- 6-layer stack of BN in Ab Bc Ab Ca Ab Bc stacking, stacking notation starts at the bottom, capitals mark anions: rev-vdW-DF2 with spin-orbit coupling (remark: not checked against measurements) wavefunction weight on layer 6 from the bottom at the valence band edge Ev 0.00 %, vacuum-aligned CBM at M (top-side vacuum reference) -1.651 eV, CBM weight on layer 1 from the bottom 5 %, CBM weight on layer 2 from the bottom 36 %, CBM weight on layer 3 from the bottom 22 %, CBM weight on layer 4 from the bottom 17 %